Simulation summary

DFT (r2SCAN) gives a self-trapped hole (STH) in beta-bismuth trioxide an E_trap of 0.39 eV, a height of the level above the top of the valence band of 1.09 eV and a lattice deformation energy of 0.70 eV. hybrid DFT (HSE06) gives a random alloy of Y0.75Bi0.25F3 (Pnma) a computed bandgap of 7.17 eV. r2SCAN+rVV10 with HSE06 band edges predicts that S vacancy in galena (PbS) (Fm-3m) (in the growth that favours it most) (remark: further charges may be stable) has an E_form at the VBM (q = +2) of -0.07 eV, an E_form at the VBM (q = +1) of 0.59 eV and an E_form at the VBM (q = 0) of 1.22 eV. hybrid DFT (HSE06) gives C incorporated on the O sublattice (CO) in bixbyite indium sesquioxide (Ia-3) (remark: the host may rearrange around C_O(+4)) a (+4/+2) thermodynamic transition level above the valence band edge of 2.24 eV and a (+4/+2) thermodynamic transition level below the conduction band edge of 0.36 eV. r2SCAN+rVV10 predicts that the (101) facet of HgGeSe (P21/m) (Hg termination above Ge and Se) has a WF of 4.31 eV. r2SCAN with HSE06 band edges gives a missing Li atom (VLi) in LiBa2ReN4 (P21/m) (at the defect's most favorable μ limit) (remark: further charges may be stable) an E_form at the VBM (q = +2) of 2.25 eV, an E_form at the VBM (q = 0) of 1.69 eV and an E_form at the VBM (q = -1) of 2.38 eV. hybrid DFT (HSE06) gives a disordered solid solution of Al0.756In0.244Sb (F-43m) a computed SOC-corrected band gap of 1.48 eV, a computed Eg^dir of 1.80 eV and a computed Eg bowing factor of 0.29 eV. hybrid DFT (HSE06) gives the (110) facet of YCrO4F (C2/m) (a half layer of O termination above a half layer of O and Cr, from the bulk band edges) an ionization potential of 9.38 eV. DFT (r2SCAN) gives the (100) facet of Sr3Hg2 (P4/mbm) (a half layer of Sr termination above Hg) a surface formation energy of 0.50 J/m². hybrid DFT (HSE06) predicts that a missing Se atom (VSe) in beta-germanium diselenide (reduced coordinates (0.17, 0.02, 0.19), position 4e) (remark: further charges may be stable) has a zero-phonon line energy E_ZPL for capture of a hole by the defect with charge -1 of 2.10 eV, a relaxation energy for hole capture in charge state -1 of 0.66 eV, a mean phonon energy of the q → q + 1 hole-capture transition with q = -1 of 17 meV, a Huang–Rhys factor S (lower bound, hole capture, q = -1) of 39.4, a classical NMP hole-capture barrier (initial charge state -1) of 0.80 eV and a vertical emission energy for radiative hole capture by the -1 state of 1.44 eV. hybrid DFT (HSE06) predicts that the (001) facet of Cu2ZnSiTe2S2 (C2) (a half layer of Zn termination above Te, from the bulk band edges) has an EA of 3.79 eV. DFT (r2SCAN) predicts that the (01-12) facet of Li3In2 (R-3m) (a half layer of Li termination above Li and In) has a surface formation energy of 0.67 J/m². r2SCAN+rVV10 with HSE06 band edges predicts that F incorporated on the S sublattice (FS) in RbPaS3 (Pm-3m) has a (+1/0) thermodynamic transition level above the valence band edge of 1.51 eV and a (+1/0) thermodynamic transition level below the conduction band edge of 0.62 eV. DFT (r2SCAN) gives the (001) facet of YbPdGa (Pnma) (Ga termination above Pd) a vertical relaxation of surface gallium (negative towards the centre of the slab) of -0.14 Å. r2SCAN with HSE06 band edges gives a missing Mg atom (VMg) in Mg2CdO3 (P-3m1) (at the defect's most favorable μ limit) a formation energy with the Fermi level at midgap of 2.86 eV. r2SCAN+U gives Sr4Fe4O11 (Cmmm) a net magnetic moment μ of 0.00 μ_B/atom. hybrid DFT (HSE06) predicts that the (10-2) facet of AlSiO3(OH) (P21/c) (O termination above O and SiH, from the bulk band edges) has an EA of 1.38 eV. r2SCAN+rVV10 gives ScAlPo3 (Ama2) an exfoliation energy of 11.2 meV Å⁻², an exfoliation energy E_exf of 34 meV per atom and an exfoliation energy for a more favorable stacking order of 17.1 meV Å⁻². r2SCAN with HSE06 band edges predicts that N incorporated on the O sublattice (NO) in double perovskite barium indium tantalate has a 300 K emission peak width (FWHM) for capture of a CBM electron by the 0 charge state of 0.66 eV. DFT (r2SCAN) predicts that the (101) facet of Ba2SrRuO6 (I4/m) (Sr termination above O and, on the other side, O termination above Ba, O and O) has an average surface energy of 1.00 J/m² and a half the trace of the mean surface stress tensor (tensile positive) of 1.4 N/m. r2SCAN+rVV10 gives tin sesquiselenide (Sn2Se3) (P-3m1) a layer strain upon isolation from the bulk of -0.3 %, an interlayer distance in the bulk crystal of 9.46 Å and a minimum interlayer atom–atom distance of 3.70 Å. r2SCAN with HSE06 band edges gives a missing Al atom (VAl) in sapphire (aluminium oxide) (remark: further charges may be stable) a 300 K emission peak width (FWHM) for capture of a CBM electron by the -2 charge state of 0.85 eV. DFT (r2SCAN) predicts that the (100) facet of SrTi2O5 (Cmcm) (SrTi2O5 termination above SrTi2O5) has an energy of occupied surface states above the valence band maximum of 0.48 eV and an isotropic surface stress f (tensile positive) of 2.1 N/m. r2SCAN+U+rVV10 predicts that In2Cr3F8 (P-1) has an interlayer distance in the bulk crystal of 7.03 Å and a minimum interlayer atom–atom distance of 3.40 Å. DFT (r2SCAN) predicts that the (110) surface of HfTi4Bi4 (I4/m) (ending in Bi over Ti) has a WF of 4.02 eV. hybrid DFT (HSE06) gives the Y-Li pair (YAl–LiAl) in aluminum nitride (AlN) (remark: the host may rearrange around Li_Al–Y_Al(+2)) a total magnetic moment in charge state +2 of 2 μB. r2SCAN+rVV10 with HSE06 band edges predicts that P incorporated on the Se sublattice (PSe) in ε-gallium(II) selenide (Wyckoff 2i, x = 2/3, y = 1/3, z = 0.15, growth conditions giving the defect its lowest formation energy) has an E_form at the VBM (q = 0) of 1.44 eV and an E_form at the VBM (q = -1) of 1.50 eV. DFT (r2SCAN) predicts that the P-P pair (PSi–PSi) in zirconium orthosilicate (ZrSiO4) (I41/amd) has an Eb (energy released on pairing) for (P_Si-P_Si) (q = +2) formed from P_Si (q = +1) + P_Si (q = +1) of -0.24 eV, an Eb (energy released on pairing) for (P_Si-P_Si) (q = 0) formed from P_Si (q = -1) + P_Si (q = +1) of 0.24 eV and an Eb (energy released on pairing) for (P_Si-P_Si) (q = -2) formed from P_Si (q = -1) + P_Si (q = -1) of -0.10 eV. r2SCAN with HSE06 band edges predicts that Mg incorporated on the Al sublattice (MgAl) in tricalcium aluminate (Ca3Al2O6) (I4/mmm) (at the defect's most favorable μ limit) (remark: further charges may be stable) has an E_form at the VBM (q = +1) of 2.12 eV, an E_form at the VBM (q = 0) of 1.23 eV and an E_form at the VBM (q = -1) of 1.82 eV. r2SCAN+rVV10 with HSE06 band edges predicts that In incorporated on the Sn sublattice (InSn) in SnSiSe3 (P21/c) has a number of unpaired electrons (q = +1) of 0.00, a number of unpaired electrons (q = 0) of 1 and a number of unpaired electrons (q = -1) of 0.00. r2SCAN+rVV10 gives Al2P2Se6 (R3) a cell volume per atom of 22.8 Å³/atom. r2SCAN+U predicts that the (001) facet of WOF3 (P212121) (a half layer of F termination above W) has a surface formation energy of 0.34 J/m².